DFT results

As2BaMn (P21/m) by r2SCAN meta-GGA → maximum atomic magnetic moment μ_max 3.96 μB, magnetisation μ_0M 0.00 T, magnitude of the spin polarisation P at the Fermi energy 0.0 %, magnetic energy difference ΔE = E_other − E_FM (lowest-energy other order) -442 meV per magnetic atom
Ca9FeO10 (R-3m) by r²SCAN+U (remark: the magnetic order is undecided) → maximum atomic magnetic moment μ_max 3.56 μB, magnetisation μ_0M 0.17 T, magnetic energy difference ΔE = E_other − E_FM (lowest-energy other order) 0.0 meV per magnetic atom
CoFeSb4 (C2/m) by DFT (PBE) → maximum atomic magnetic moment μ_max 0.99 μB, magnetisation μ_0M 0.00 T, magnitude of the spin polarisation P at the Fermi energy 0.0 %, magnetic energy difference ΔE = E_other − E_FM (lowest-energy other order) -3 meV per magnetic atom
AgAs2FeLi2 (P-4m2) by r2SCAN meta-GGA → maximum atomic magnetic moment μ_max 3.25 μB, magnetisation μ_0M 0.00 T, magnetic energy difference ΔE = E_other − E_FM (lowest-energy other order) -233 meV per magnetic atom
Ba2C2Ni (P-3m1) by r2SCAN meta-GGA → maximum atomic magnetic moment μ_max 0.15 μB, magnetisation μ_0M 0.12 T, magnitude of the spin polarisation P at the Fermi energy 15 %
F4MnO2V (P1) by r²SCAN+U (remark: the magnetic order is undecided) → maximum atomic magnetic moment μ_max 3.26 μB, magnetisation μ_0M 0.48 T, magnetic energy difference ΔE = E_other − E_FM (lowest-energy other order) 0.3 meV per magnetic atom
Co2FeY (R-3m) by r2SCAN meta-GGA → maximum atomic magnetic moment μ_max 2.84 μB, magnetisation μ_0M 0.95 T, magnitude of the spin polarisation P at the Fermi energy 57 %, magnetic energy difference ΔE = E_other − E_FM (lowest-energy other order) 80 meV per magnetic atom
Gd6TeO12 (R-3) by r2SCAN meta-GGA → maximum atomic magnetic moment μ_max 6.83 μB, magnetisation μ_0M 0.00 T, magnetic energy difference ΔE = E_other − E_FM (lowest-energy other order) -5 meV per magnetic atom